DFT results

GGA-PBEsol gives a neutral nickel vacancy (site 3 of 3) in rhombohedral PdNi<sub>3</sub>Se<sub>6</sub> in R3 (30-atom supercell, elemental reference states) a defect formation energy of 1.14 eV.
r2SCAN meta-GGA gives a neutral nitrogen interstitial defect in orthorhombic Mo<sub>4</sub>C<sub>3</sub>Si in Pmm2 (32 atoms per supercell) a density of electronic states g(E) within roughly 0.4 eV on either side of the Fermi level of 0.312 states/eV per atom.
rev-vdW-DF2 predicts that HfTiSe4 in P2/m has a volume of 23.1 Å^3/atom.
GGA-PBEsol gives the (100) surface plane of orthorhombic BaBF<sub>5</sub> in Pmn2<sub>1</sub> (12.4 Å thick film) a valence band maximum below the vacuum level of 8.16 eV.